Calculated properties

short-circuited capacitor of tetragonal P4mm PbZr₀.₅Ti₀.₅O₃(001) with O-terminated RuO₂(101) electrodes, 11 cation planes thick, ending in (Zr,Ti)O2, ordered alloy, rutile RuO2 strained to fit the film, abrupt single-domain model, at the interface that the polarization points toward by r²SCAN+rVV10 (remark: not checked against measurements; the electrode is strained by up to 5.5%; an electrode reconstructed; the film reconstructed here) -> d_int (last cation plane of the film to first plane of the electrode) 1.64 Å, rumpling of the electrode's first atomic plane 0.22 Å, area-normalized Bader charge of the adjacent half-electrode -2.30 e/nm², ⟨q_Bader⟩ of the film's outermost O atoms -1.23 e, maximum protrusion of film oxygen beyond the film's outermost cations 0.41 Å